the gas-phase dissociative electron attachment e⁻ + WO2(OMe) → WO2⁻ + OCH3 / r2SCAN-D4//ωB97X-D3(BJ) (remark: not checked against measurements) / 0 K thermochemical threshold energy 2.73 eV
the gas-phase ion-pair formation e⁻ + Ti(OMe)2 → Ti(OMe)⁺ + OCH3⁻ + e⁻ / PBE0-D3(BJ)//ωB97X-D3(BJ) (remark: not checked against measurements) / 0 K thermochemical threshold energy 9.50 eV